NbP (I4_1md), (110) facet, 3.5 Å film by revPBE => E_vac − EF 4.1 eV